Simulation summary

When monoclinic mercury oxide (Hg2O) in C2/c is calculated with r²SCAN+rVV10, the heat of formation is -0.27 eV/atom.
We ran r²SCAN+rVV10 on tetragonal strontium calcium iodide (Sr2CaI6) in P42/mnm and found that its mean atomic volume is 45.8 Å3/atom.
We ran DFT (r2SCAN) on Pd3TlPbS2 in R-3m and found that its mean atomic volume is 20.5 Å3/atom.
We ran r²SCAN+rVV10 on PbICl in Pnma and found that its calculated E_g is 3.13 eV.